Computed values

At the r²SCAN level, La5Ge5Si2 [C2/m, #12] shows an interband ε2 at 0.5 eV of 52, an interband ε2 at 0.75 eV of 32, an interband ε2 at 1 eV of 32, an interband ε2 at 1.25 eV of 25, an interband ε2 at 1.5 eV of 24 and an interband ε2 at 2 eV of 21.
According to r²SCAN, Th3MoN6 [Cmc21, #36] has a Mo–N nearest-neighbor distance of 1.85 Å and a Th–N nearest-neighbor distance of 2.30 Å.
At the r2SCAN+rVV10 level, C16H8F3NS3 [P-1, #2] shows an average C Bader charge of 0.14 e, an average H Bader charge of 0.07 e, an average N Bader charge of -1.25 e, an average S Bader charge of 0.15 e and an average F Bader charge of -0.68 e.
At the r2SCAN shifted to the HSE06 gap level, KSmPdO3 [C2/m, #12] (remark: 4f levels left out) shows a calculated blueshift of the absorption onset from the bandgap of 0.61 eV, a lowest photon energy with direct absorption coefficient α_dir ≥ 10 μm⁻¹ of 3.55 eV, a linear absorption coefficient (direct transitions, 589 nm) of 0.00 per μm and a η_max of an ideal 0.5 μm thick solar cell (direct transitions only) of 3.5 %.
At the r2SCAN+SOC level, C19H16O [Cc, #9] shows an electronic band gap at the r2SCAN+SOC level of 2.41 eV.
According to r2SCAN+rVV10, AcTeF [P63/mmc, #194] has an average Bader volume per Ac atom of 23.7 Å³, an average Bader volume per Te atom of 41.7 Å³ and an average Bader volume per F atom of 13.2 Å³.
According to r2SCAN+rVV10, K2Pb3Br8 [C2/m, #12] has a main component Vzz of the EFG tensor at K of -0.73 ×10²¹ V/m², an EFG asymmetry (K) of 0.26, a modulus of the potassium nuclear quadrupole coupling e²Qq/h of 1.06 MHz and a highest K NQR frequency of 0.537 MHz.
According to r²SCAN, MnPd3Ga [C2/c, #15] has a Mn-3d N(EF) per eV per Mn atom of 0.25, a Pd-4d N(EF) per eV per Pd atom of 0.19, a Ga-4s N(EF) per eV per Ga atom of 0.073 and a Ga-4p N(EF) per eV per Ga atom of 0.40.
According to r²SCAN, TiFeCoZn [Pmmm] has a free-carrier plasma energy without interband screening of 2.28 eV, a lowest bare plasma energy over all polarisations of 1.94 eV, a position of the lowest plasmon resonance of 15.80 eV, an absorptance averaged over the solar spectrum in the opaque limit of 41 %, a visible light transmittance of a 10 nm film of 15 % and a spectral extent of optical hyperbolicity of 0.00 eV.
At the r²SCAN level, Sr3H5Br [Cmcm, #63] shows a main component Vzz of the EFG tensor at Br of -2.14 ×10²¹ V/m², an EFG asymmetry (Br) of 0.18, a modulus of the bromine nuclear quadrupole coupling e²Qq/h of 16.0 MHz and a highest Br NQR frequency of 8.03 MHz.
At the r²SCAN level, Sc3MgN [Pm-3m, #221] shows a L* of 72, a CIELAB red-green coordinate a* of 2, a b* (CIELAB color) of 6 and a chroma (C*ab) of 6.
According to r²SCAN, Sc2Hf3Al [Cmmm] has a 450 nm reflectance of 51 %, a 550 nm reflectance of 53 %, a 633 nm reflectance of 62 % and a 650 nm reflectance of 63 %.
At the r2SCAN+U shifted to the HSE06 gap level, Na2NiInF7 [Pnma] shows a lowest photon energy with direct absorption coefficient α_dir ≥ 1 μm⁻¹ of 6.36 eV, a calculated blueshift of the absorption onset from the bandgap of 0.97 eV, a lowest photon energy with direct absorption coefficient α_dir ≥ 10 μm⁻¹ of 7.33 eV, a linear absorption coefficient (direct transitions, 589 nm) of 0.00 per μm and a η_max of an ideal 0.5 μm thick solar cell (direct transitions only) of 0.0 %.
At the r²SCAN level, bcc Tb shows an interband ε2 at 0.5 eV of 33, an interband ε2 at 0.75 eV of 14, an interband ε2 at 1 eV of 14, an interband ε2 at 1.25 eV of 12, an interband ε2 at 1.5 eV of 12 and an interband ε2 at 2 eV of 13.
At the r2SCAN+rVV10 level, C14H12BBrF4O2 [P-1, #2] shows a C–H nearest-neighbor distance of 1.08 Å, a C–O nearest-neighbor distance of 1.22 Å, a C–C nearest-neighbor distance of 1.38 Å, a B–F nearest-neighbor distance of 1.40 Å and a C–Br nearest-neighbor distance of 1.93 Å.
At the r²SCAN level, La6Pt13Al4 [Im-3m] shows a La 5d orbital occupancy per atom of 2.1, a band center ε_5d − EF of occupied La states of -3.42 eV, a La 4f orbital occupancy per atom of 0.2, a band center ε_4f − EF of occupied La states of -3.06 eV, a Pt 5d orbital occupancy per atom of 8.9 and a band center ε_5d − EF of occupied Pt states of -3.75 eV.
At the r²SCAN level, BiInO3 [C2/c, #15] shows an electron density-of-states effective mass of 0.89 m_0, an effective density of states in the conduction band at room temperature of 2.1e+19 cm⁻³, an energy separation to the next conduction band of 0.22 eV, a hole effective mass of 4.0 m_0, a mh* (DOS) of 9.0 m_0 and a valence band effective density of states Nv at room temperature of 6.8e+20 cm⁻³.
At the HSE level, CsAg(NO3)2 [C2/m] shows a calculated energy band gap of 4.50 eV.
According to r²SCAN, Sc3Fe4Ge2Si2 [Immm, #71] has a main component Vzz of the EFG tensor at Fe of -5.08 ×10²¹ V/m², an EFG asymmetry (Fe) of 0.23, a main component Vzz of the EFG tensor at Ge of 9.70 ×10²¹ V/m², an EFG asymmetry (Ge) of 0.25, a modulus of the germanium nuclear quadrupole coupling e²Qq/h of 46.0 MHz and a highest Ge NQR frequency of 7.62 MHz.
According to r2SCAN+U shifted to the HSE06 gap, BaGd2NiO5 [Immm] has a na(589 nm) of 2.10, a b-axis refractive index at 589 nm of 2.09 and a refractive index n in the crystallographic c direction at λ = 589 nm of 2.13.
According to r²SCAN, BaNi2S3 [P41212, #92] has an enthalpy of formation of -1.10 eV per atom.
According to HSE, SrNbSi2O7 [C2] has a magnitude of the largest Nb magnetic moment within atomic spheres of 0.47 Bohr magnetons.
According to r²SCAN, La2Co3PdAs4 [P-4m2, #115] has an average Bader volume per La atom of 20.2 Å³, an average Bader volume per Co atom of 13.1 Å³, an average Bader volume per Pd atom of 18.4 Å³ and an average Bader volume per As atom of 19.2 Å³.
According to r²SCAN, ScTa2Co9 [R-3m, #166] has a Fermi-level density of states of 1.03 per eV per atom.